crystal; case; functional; remark; O 1s XPS binding energy shift vs. the mean over O atoms in the defect-free film [eV]
amorphous InGaZnO4 (cooled at 3 K/ps); "O atom (neighbours Ga at 1.82 Å (which has 4 O), Zn at 1.92 Å (4 O), Zn at 1.99 Å (4 O); 2.47 Å from the defect) at interstitial H (charge -1; as H on metal; nearest metals Zn at 1.7 Å, In at 2.0 Å, Ga at 2.4 Å, Zn at 3.0 Å and Ga at 3.1 Å)"; HSE06 ΔSCF on r²SCAN geometries; "not checked against measurements; a learned potential made the glass; usually not the lowest form at this charge; without the cell's charged background, about 0.2 eV higher per unit of positive charge"; -0.58